When an H atom (neighbours Zn at 1.63 Å (which has 3 O), Ga at 1.68 Å (4 O); nearest O at 2.49 and 2.50 Å) at an O vacancy holding two H (charge 0; as two H on metals; the missing O was bonded to 2 Ga and 1 Zn; nearest metals Ga at 1.9 Å, Zn at 2.1 Å, Ga at 2.5 Å, Ga at 3.1 Å and Zn at 3.4 Å) in amorphous-phase InGaZnO<sub>4</sub> is calculated with HSE06 on r2SCAN geometries (remark: such values missed their lab check, which had only other elements; a learned potential made the glass), the ²H quadrupole coupling constant C_Q is 0.081 MHz and the η<sub>Q</sub> is 0.35.
When an H atom (of a hydroxyl; nearest O at 1.010 and 1.61 Å; its O has Ga at 2.10 Å (which has 5 O), Ga at 2.10 Å (3 O), Ga at 2.13 Å (5 O)) at interstitial H (charge -1; as a hydroxyl; nearest metals Ga at 2.4 Å, Ga at 2.4 Å, Ga at 2.5 Å, Ga at 2.5 Å and Ga at 2.6 Å) in amorphous Ga-Zn oxide (Ga:Zn = 2:1) is calculated with HSE06 on r2SCAN geometries (remark: such values missed their lab check, which had only other elements; a learned potential made the glass; metals trap two of the electrons, and in HSE06 such forms are almost never as stable as charge +1), the ²H quadrupole coupling constant C_Q is 0.168 MHz and the η<sub>Q</sub> is 0.06.
When an H atom (neighbours Ga at 1.57 Å (which has 3 O); nearest O at 2.59 and 2.72 Å) at interstitial H (charge -1; as H on metal; nearest metals Ga at 1.6 Å, Zn at 2.4 Å, In at 2.7 Å, In at 3.3 Å and In at 3.3 Å) in amorphous oxide with a metal composition of In:Ga:Zn = 2:1:1 is calculated with HSE06 on r2SCAN geometries (remark: such values missed their lab check, which had only other elements; a learned potential made the glass; usually not the lowest form at this charge), the ²H quadrupole coupling constant C_Q is 0.075 MHz and the η<sub>Q</sub> is 0.07.
When an H atom (neighbours Ga at 1.64 Å (which has 3 O), In at 1.99 Å (3 O); nearest O at 2.66 and 2.72 Å) at an O vacancy holding two H (charge 0; as two H on metals; the missing O was bonded to 2 In, 1 Ga and 1 Zn; nearest metals In at 1.6 Å, Ga at 1.8 Å, Zn at 2.7 Å, In at 3.3 Å and Ga at 3.8 Å) in amorphous oxide with a metal composition of In:Ga:Zn = 1:3:2 is calculated with HSE06 on r2SCAN geometries (remark: such values missed their lab check, which had only other elements; a learned potential made the glass; the structure isn't a minimum in HSE06; includes a lasting rearrangement of the glass), the ²H quadrupole coupling constant C_Q is 0.073 MHz and the η<sub>Q</sub> is 0.18.
When an H atom (neighbours Zn at 1.57 Å (which has 3 O), In at 2.09 Å (6 O); nearest O at 2.26 and 2.45 Å) at an O vacancy holding one H (charge -1; as H on metal; the missing O was bonded to 1 In and 3 Zn; nearest metals In at 1.4 Å, Zn at 1.8 Å, Zn at 2.1 Å, Zn at 2.7 Å and Zn at 3.3 Å) in amorphous ternary oxide containing indium and zinc in a mole ratio of 1 to 3 is calculated with LAK on r2SCAN geometries (remark: such values missed their lab check, which had only other elements; a learned potential made the glass; it may ionize in a larger cell; metals trap two of the electrons, and in HSE06 such forms are almost never as stable as charge +1), the ²H quadrupole coupling constant C_Q is 0.067 MHz and the η<sub>Q</sub> is 0.32.
We ran r2SCAN meta-GGA on an H atom (neighbours Ga at 1.57 Å (which has 3 O), Zn at 1.75 Å (4 O); nearest O at 2.31 and 2.47 Å) at an O vacancy holding one H (charge -1; as H on metal; the missing O was bonded to 1 Ga and 3 Zn; nearest metals Zn at 1.4 Å, Zn at 1.4 Å, Zn at 1.6 Å, Zn at 3.4 Å and Zn at 3.4 Å) in amorphous In-Ga-Zn oxide (In:Ga:Zn = 1:3:6) (remark: such values missed their lab check, which had only other elements; a learned potential made the glass; metals trap two of the electrons, and in HSE06 such forms are almost never as stable as charge +1) and found that its ²H quadrupole coupling constant C_Q is 0.096 MHz and its η<sub>Q</sub> is 0.15.
We ran HSE06 on r2SCAN geometries on an H atom (neighbours Zn at 1.70 Å (which has 4 O), Zn at 1.71 Å (3 O); nearest O at 2.77 and 2.99 Å) at an O vacancy holding one H (charge +1; as H on metal; the missing O was bonded to 1 In, 1 Ga and 2 Zn; nearest metals Zn at 1.9 Å, Zn at 2.0 Å, Ga at 2.9 Å, Ga at 3.0 Å and In at 3.7 Å) in amorphous In-Ga-Zn oxide (In:Ga:Zn = 4:2:3) (remark: such values missed their lab check, which had only other elements; a learned potential made the glass; includes a lasting rearrangement of the glass) and found that its ²H quadrupole coupling constant C_Q is -0.041 MHz and its η<sub>Q</sub> is 0.73.
We ran LAK on r2SCAN geometries on an H atom (neighbours Zn at 1.63 Å (which has 3 O), Ga at 1.91 Å (4 O), In at 2.33 Å (3 O); nearest O at 2.43 and 2.56 Å) at an O vacancy holding one H (charge -1; as H on metal; the missing O was bonded to 2 In, 1 Ga and 1 Zn; nearest metals Zn at 1.9 Å, Ga at 2.0 Å, In at 2.1 Å, In at 2.4 Å and Ga at 3.4 Å) in amorphous In-Ga-Zn oxide (In:Ga:Zn = 3:1:2) (remark: such values missed their lab check, which had only other elements; a learned potential made the glass; it may ionize in a larger cell; metals trap two of the electrons, and in HSE06 such forms are almost never as stable as charge +1) and found that its ²H quadrupole coupling constant C_Q is 0.051 MHz and its η<sub>Q</sub> is 0.70.
When an H atom (of a hydroxyl; nearest O at 0.970 and 2.25 Å; its O has Ga at 1.86 Å (which has 5 O), Ga at 1.95 Å (5 O)) at interstitial H (charge +1; as a hydroxyl; nearest metals Ga at 2.3 Å, Ga at 2.3 Å, Ga at 2.8 Å, Ga at 2.8 Å and Ga at 3.2 Å) in amorphous-phase Ga<sub>2</sub>O<sub>3</sub> is calculated with HSE06 on r2SCAN geometries (remark: such values missed their lab check, which had only other elements; a learned potential made the glass), the ²H quadrupole coupling constant C_Q is 0.285 MHz and the η<sub>Q</sub> is 0.07.
We ran HSE06 on r2SCAN geometries on an H atom (neighbours Ga at 1.77 Å (which has 3 O), Ga at 1.91 Å (3 O), Zn at 1.98 Å (4 O); nearest O at 2.75 and 2.80 Å) at an O vacancy holding two H (charge +2; as one H on metal and a hydroxyl; the missing O was bonded to 2 Ga and 1 Zn; nearest metals Ga at 1.8 Å, Zn at 1.9 Å, Ga at 2.0 Å, Ga at 3.2 Å and Ga at 3.4 Å) in amorphous In-Ga-Zn oxide (In:Ga:Zn = 1:1:4) (remark: such values missed their lab check, which had only other elements; a learned potential made the glass; the sign means little, as η is near 1) and found that its ²H quadrupole coupling constant C_Q is -0.043 MHz and its η<sub>Q</sub> is 0.88.
We ran HSE06 on r2SCAN geometries on an H atom (neighbours In at 1.89 Å (which has 4 O), In at 1.93 Å (5 O); nearest O at 2.55 and 2.57 Å; H at 2.07 Å) at an O vacancy holding two H (charge 0; as two H on metals; the missing O was bonded to 2 In, 1 Ga and 1 Zn; nearest metals Ga at 2.2 Å, Zn at 2.2 Å, In at 2.2 Å, In at 2.3 Å and In at 3.6 Å) in amorphous oxide with a metal composition of In:Ga:Zn = 10:1:1 (remark: such values missed their lab check, which had only other elements; a learned potential made the glass) and found that its ²H quadrupole coupling constant C_Q is 0.043 MHz and its η<sub>Q</sub> is 0.63.
When an H atom (of a hydroxyl; nearest O at 0.995 and 1.71 Å; its O has In at 2.20 Å (which has 5 O), In at 2.21 Å (5 O), In at 2.62 Å (6 O)) at interstitial H (charge +1; as a hydroxyl; nearest metals In at 2.6 Å, In at 2.7 Å, In at 2.8 Å, In at 2.9 Å and In at 3.1 Å) in amorphous-phase In<sub>2</sub>O<sub>3</sub> is calculated with HSE06 on r2SCAN geometries (remark: such values missed their lab check, which had only other elements; a learned potential made the glass), the ²H quadrupole coupling constant C_Q is 0.208 MHz and the η<sub>Q</sub> is 0.07.